| Formula | Symmetry | Case | Method | Remark | Result |
|---|---|---|---|---|---|
| K2N2F | P-1 | substitutional P on the N site (PN), 1 in every 14 substituted | GGA-PBEsol | - | D(E) averaged from about 0.4 eV below to about 0.4 eV above EF 0.363 states/eV per atom |
| CuS2 (copper disulfide) | R-3m | (10-10) slab, film 8.4 angstroms in thickness | vdW-DF-C09 | doubtful: it includes the strain energy of another functional's geometry | surface energy per unit area 0.85 J m-2 |
| Pt7Al | Fm-3m | neutral Al vacancy (VAl), supercell size: 32 atoms, chemical potential limit: Al-rich | SOGGA | doubtful | formation energy 3.15 eV |
| cubic calcium metasilicate perovskite | Pm-3m | substitutional W on the Ca site (WCa), 1 in every 8 substituted | HSE | doubtful: it includes the strain energy of another functional's geometry | substitution energy E_sub 11.11 eV |